Computed values

[HSE06@PBE] monoclinic ordered Sn₁.₅Ge₀.₅SiN₄ [Pm, #6], -0.75% uniaxial strain along [010]: calculated band gap = 2.27 eV
[GGA-PBE] WReO6 [P4/mmm]: atomic volume = 13.9 Å³ per atom
[MACE-MPA-0 (machine-learned potential)] La2Mn3Ir3Ge4 [P2/m], -1.5% biaxial strain in the (001) plane: atomic volume = 17.4 Å³ per atom
[PET-OMAD-S+D3(BJ) (machine-learned potential)] orthorhombic ordered In₀.₅Al₀.₅N [Pna2₁, #33]: ΔE (vs. P6̄m2 phase) = -336.8 meV atom⁻¹